Simulation summary

the reaction Mo((CH3)3CN)2(N(CH3)2)2* → Mo((CH3)3CN)2(CH3NCH2)(N(CH3)2)* + H* on Si-terminated tetragonal MoSi2(112) precovered with 4.8 CH3 per nm² (cell cross-section 1.65 nm^2) was studied in harmonic transition-state theory on optB88-vdW//rev-vdW-DF2 (remark: the same calculation in rev-vdW-DF2 missed its lab check on clean surfaces' barriers; the barrier may be too high, as the path starts above the reactants' lowest state; the surface itself rearranges; the layer rearranges into a higher form than its reference, and a lower one may exist; may be too fast, as any rise to the separated fragments isn't counted), where its lg(k$_{fwd}$/s⁻¹) at 200 °C equals -6.4, its lg(k$_{fwd}$/s⁻¹) at 300 °C equals -3.3, its lg(k$_{fwd}$/s⁻¹) at 400 °C equals -1.0 and its decadic logarithm of the reactive sticking coefficient at 300 °C in the absence of blocking by the layer equals -14.9.